InZnPS (space group No. 160), substitutional gallium impurity at the zinc site, 1 in 7 / r2SCAN+D3(BJ)-ATM / substitution energy E_sub: 1.3 eV
HfNi4Au (space group F-43m), Pd substituting for Ni, 1 in 16 / MACE-MPA-0 (machine-learned potential) / substitution energy E_sub: 0.2 eV
Au4LaBa (space group No. 119), substitutional copper impurity at the gold site (site 1 of 2), 1 in 20 / PET-MAD-S 1.6 (machine-learned potential) / substitution energy E_sub: 0.7 eV
Sn4Ag3AuBa2 (space group No. 21), substitutional potassium impurity at the barium site, 1 in 6 / DFT (PBEsol) / substitution energy E_sub: 1.7 eV